Computed values

transition-state theory on r²SCAN+rVV10 (no better than guessing on published processes) run on bare Ru(0001) versus amorphous SiO2 with 4.1 OH per nm², initial uptake of bis(acetylacetonato)dicarbonylruthenium after the inhibitor (dimethylamino)trimethylsilane (100 Pa; a full layer wherever it stays), precursor at 10 Pa (remark: this method missed its lab check on sticking probabilities; first steps on ideal surfaces, not a film's selectivity; one patch of a glass that a learned potential made; the limits are for a further step that takes 1 s or no time; the slab has a lower form; this approach missed its lab check on selectivity; uptake on Ru(0001) is rough; uptake on SiO2 is rough) finished: lower limit of log10 r_uptake(Ru(0001)) − log10 r_uptake(SiO₂) at 150 °C = 29.8, lower limit of log10 r_uptake(Ru(0001)) − log10 r_uptake(SiO₂) at 250 °C = 24.1, log10(uptake rate on Ru(0001) / uptake rate on SiO₂) at 150 °C, upper limit = 36.6, log10(uptake rate on Ru(0001) / uptake rate on SiO₂) at 250 °C, upper limit = 28.1